Computed values

According to r2SCAN+U, at 300 K with vibrations, NiAlCrO$_{4}$ (space group P4$_{1}$22) has a r2SCAN+U volume at room temperature including vibrational effects of 9.82 Å³ per atom.